tetragonal Mn3MoTi2(110) surface [P4/mmm], film thickness 8.3 Å | PET-OMat-S (machine-learned potential) | surface energy: 2.5 J/m²
AuCu3Al2 [I41/amd], (001) surface, 11.5 Å film | r2SCAN+rVV10 | surface energy: 2.0 J/m²